- SnSTe(110) [Imma, #74], 8.3 Å film: r2SCAN (remark: doubtful: this method may have relaxed the cell to another structure than the given one) surface energy 0.21 J m⁻²
- PbClI(100) [P4/nmm, #129], 14.2 Å film: PBEsol electron affinity 3.72 eV
- TaNb2WSe8 [Imm2, #44], neutral selenium monovacancy (V_Se) (site 2 of 4), 24-atom cell, from the pure elements: vdW-DF (remark: doubtful: it includes the strain energy of another functional's geometry) formation energy E_f 2.08 eV
- ScPd5In4 [P4/mmm, #123], neutral oxygen interstitial (O_i), 40-atom cell, from the pure elements: MACE-MPA-0 (machine-learned potential) formation energy E_f -3.01 eV
- Hf2In4Ga [P4/mbm, #127], neutral indium-on-hafnium antisite defect (In_Hf), 28-atom cell: PBEsol reflectivity at 589 nm 60.94 %, index of refraction at 589 nm 3.731, k at 589 nm 3.978, index of refraction at 193 nm 0.707, k at 193 nm 2.404
- Ba2H3I(11-20) [P-3m1, #164], 6.7 Å film: WC electron affinity 1.34 eV
- InGaPSb(010) [Cm, #8], 8.5 Å film: PBEsol electron affinity 3.98 eV
- Ba2ZnAl [R3m, #160]: BEEF-vdW (remark: doubtful: it includes the strain energy of another functional's geometry) formation energy from the elements -0.17 eV atom⁻¹
- TaNbWMo [Cmm2]: HSE06 (remark: doubtful) average DOS within approximately ±0.4 eV of the Fermi level 0.564 states/eV per atom
- MgPd5Zn2(100) [I4/mmm, #139], 4.1 Å film: PBEsol work function 4.56 eV
- SrNiAl2(11-20) [R-3m, #166], 12.5 Å film: OFR2 (remark: doubtful: it includes the strain energy of another functional's geometry) surface energy 1.13 J m⁻²
- BaWO4 [P2_1/m, #11], nitrogen dopant on an oxygen site (N_O) (site 2 of 3), 1 in 16: PBEsol+SOC total magnetic moment per cell 0.999 μB, maximum local spin moment 0.425 μB, largest absolute orbital contribution to an atom's magnetic moment 0.010 μB
- Au2CuSn4 [C2/m, #12]: r2SCAN atomic volume 22.5 Å3/atom
- Fe2Ir5Ni2, (001) slab, about 11 Å thick (on the ordered crystal's own axes): vdW-DF-C09 (remark: not the ground state) work function 4.93 eV
- La9AlSn2 [P4/mmm, #123], arsenic dopant on a tin site (As_Sn), 1 in 4: r2SCAN energy of substitution -0.35 eV
- HfPd2Ag [P4/mmm, #123], neutral silver monovacancy (V_Ag), 32-atom cell, from the pure elements: optB88-vdW (remark: doubtful: it includes the strain energy of another functional's geometry) formation energy E_f 0.84 eV
- SrCaCoMoO6 [I-4, #82]: r2SCAN net spin moment 0.30 μB per atom
- Ba4In2O [P2_1/m, #11], nitrogen dopant on an oxygen site (N_O), 1 in 4: PBEsol average DOS within approximately ±0.4 eV of the Fermi level 0.801 states/eV per atom
- Ta3WCo8 [P3m1], neutral Co vacancy (site 3 of 4), 36-atom cell: HSE06 average DOS within approximately ±0.4 eV of the Fermi level 0.447 states/eV per atom, spin polarisation near the Fermi level 12.43 %, maximum local spin moment 2.048 μB
- GaB4P4Sb [I-4], neutral Sb vacancy, 40-atom cell, from the pure elements: AM05 (remark: doubtful: it includes the strain energy of another functional's geometry) formation energy E_f 4.03 eV
- LaCrAs2 [R-3m]: MACE-MPA-0 (machine-learned potential) Voigt–Reuss–Hill shear modulus 40.95 GPa, polycrystalline Young's modulus (Hill) 102.7 GPa, elastic constant C11 128.5 GPa, elastic constant C12 32.94 GPa, elastic constant C13 53.72 GPa, elastic constant C33 91.05 GPa
- TaMo3S7Se [P3m1, #156], arsenic dopant on a sulfur site (As_S) (site 3 of 7), 1 in 28: r2SCAN average DOS within approximately ±0.4 eV of the Fermi level 0.182 states/eV per atom
- Sc6Mn3AlGa2C3 [C2/m, #12]: MS-PBEl calculated energy band gap 0.00 eV
- Cs2Hg3I8 [Cm, #8]: HSE06 calculated maximum gap around the Fermi energy 2.699 eV, calculated energy of the lowest unoccupied state relative to the highest occupied state 2.699 eV
- TiCu2 [P6/mmm, #191], magnesium dopant on a titanium site (Mg_Ti), 1 in 9: HSE06 energy of substitution 0.74 eV
- CaCu2Si(10-10) [P6_3/mmc, #194], 7.0 Å film: r2SCAN (remark: doubtful) average DOS within approximately ±0.2 eV of the Fermi level 0.229 states/eV per atom
- Y2NiZn [Fm-3m]: HSE06 average DOS within approximately ±0.4 eV of the Fermi level 0.525 states/eV per atom, Voigt–Reuss–Hill shear modulus 33.24 GPa, polycrystalline Young's modulus (Hill) 86.59 GPa, elastic constant C11 122.7 GPa, elastic constant C12 48.22 GPa, elastic constant C44 30.81 GPa
- ScHf2Rh4Zn [R-3m]: MACE-MPA-0 (machine-learned potential) (remark: doubtful: the cell is unstable against strain in DFT) elastic constant C44 33.51 GPa, ν_VRH 0.385, polycrystalline P-wave velocity 4.449 km/s, polycrystalline shear wave velocity 1.921 km/s, Debye temperature from elastic wave velocities 255.5 K
- HPb2PF10 [P-1], O substituting for F (site 3 of 5), 5% O: DD-RSH-CAM calculated energy of the lowest unoccupied state relative to the highest occupied state 6.583 eV, total magnetic moment per cell 1 μB, maximum local spin moment 0.806 μB
- red lead (Pb3O4), copper dopant on a lead site (Cu_Pb) (3-fold site), 1 in 12: r2SCAN+rVV10 calculated maximum gap around the Fermi energy 1.238 eV, calculated energy of the lowest unoccupied state relative to the highest occupied state 1.238 eV; vs lab value: undoped Pb3O4 (P42/mbc): band gap = 2.1 eV (diffuse reflectance spectroscopy)
- Al2GaPAs2(010) [Imm2, #44], 5.9 Å film: r2SCAN electron affinity 4.84 eV
- Ni10Al2SeS3 [Amm2, #38]: r2SCAN+rVV10 average nearest-neighbor distance around S (CN = 4) 2.176 Å